r²SCAN+rVV10 run on Ba2LaInSe5 (space group Cmc2_1) finished: electron band mass = 0.27 m₀
r²SCAN run on MgPtSc2O6 (space group R-3) finished: electron band mass = 3.20 m₀